We ran DFT-PBE on MnCoNi6 in P4/mmm and found that its density of states within about 0.2 eV of the Fermi level is 1.158 states/eV per atom, its spin polarisation near the Fermi level is -66.11 % and its largest spin moment on one atom is 3.374 μB.
When Zr5Al2C3 in R-3m is calculated with DFT-PBEsol, the density of states within about 0.2 eV of the Fermi level is 0.300 states/eV per atom.